Computed values

Formula, Case, Theory, Remark, "Most negative segregation energy among the sites, from the most stable site in bulk Ru (negative = attractive) [eV]"
S at the (20-21)[1-210] symmetric tilt grain boundary in hcp Ru, 1.39 solute atoms per nm², RPBE, the same calculation in r2SCAN missed its lab check, -1.43